Calculated properties

Within PBEsol + non-self-consistent spin-orbit coupling on rescaled r2SCAN geometries, an unsupported 0.78-nm-thick nanosheet with (001) faces, made of tungsten disilicide (WSi<sub>2</sub>) (I4/mmm, tetragonal) (6-atomic-layer slab, both surfaces Si-terminated, unrelaxed spacing of 1.29 Å to the subsurface W layer, T = 300 K, transport along [010]) (remark: not checked against measurements) is found to have a width-normalized ballistic conductance of 6.13 G₀/nm, an area-normalized ballistic conductance of 0.609 ×10¹⁵ S/m², a per-area ballistic conductance ratio (G/A)/(G/A)_bulk of 4.65 and a ratio of electrical conductivity to that of the bulk for a common constant relaxation time of 2.61.